Simulation summary

[r²SCAN+rVV10] K4Pd2S3O3 [Cm]: alloy formation enthalpy from the C2/m parent compounds K2PdO3 and K2PdS3 = 90.36 meV atom⁻¹